First-principles data

PET-OMAD-S (machine-learned potential) run on (010)-oriented SnZnAsSb surface (space group Cc), 8.6-Å-thick slab finished: specific surface energy = 0.53 J/m2
DFT-HSE06 run on (11-20)-oriented GaVO2 surface (space group R-3m), 8.3-Å-thick slab (remark: doubtful: it includes the strain energy of another functional's geometry) finished: specific surface energy = 0.49 J/m2
DFT (LDA) run on (100)-oriented SnKH surface (space group Ama2), 7.0-Å-thick slab (remark: doubtful: it includes the strain energy of another functional's geometry) finished: specific surface energy = 0.27 J/m2
MACE-MPA-0 (machine-learned potential) run on (110)-oriented Ru4VHf5 surface (space group P4/mmm), 9.1-Å-thick slab finished: specific surface energy = 2.02 J/m2
mBEEF run on (110)-oriented Ni4Si surface (space group I4/m), 3.8-Å-thick slab (remark: doubtful: it includes the strain energy of another functional's geometry) finished: specific surface energy = 2.51 J/m2
PET-OMat-S (machine-learned potential) run on Zr2AuAl2 (space group P4/mbm), (100) surface, 13.1 Å film finished: specific surface energy = 1.71 J/m2
DFT-HSE06 run on NaClF2 (space group R-3m), (10-10) surface, 8.6 Å film (remark: doubtful: it includes the strain energy of another functional's geometry) finished: specific surface energy = 0.28 J/m2
SOGGA run on (10-10)-oriented SnNi2 surface (space group P63/mmc), 11.0-Å-thick slab (remark: doubtful: it includes the strain energy of another functional's geometry) finished: specific surface energy = 1.88 J/m2
DFT-HSE06 run on IrNiCuAl (space group F-43m), (110) surface, 6.2 Å film (remark: doubtful: it includes the strain energy of another functional's geometry) finished: specific surface energy = 2.10 J/m2
PET-OMAD-S (machine-learned potential) run on Hf3TiBi2P2 (space group P3m1), (11-20) surface, 7.5 Å film finished: specific surface energy = 1.51 J/m2
HSE12 run on (11-20)-oriented Sc2AsTe surface (space group P63/mmc), 5.9-Å-thick slab (remark: doubtful: it includes the strain energy of another functional's geometry) finished: specific surface energy = 1.13 J/m2
DFT-r2SCAN run on (001)-oriented Fe surface (space group Fm-3m), 3.4-Å-thick slab (remark: doubtful: it includes the strain energy of another functional's geometry) finished: specific surface energy = 1.61 J/m2 [measured: Fe (phase not stated): mean surface energy 1.95 J/m² (crystal-vapour)]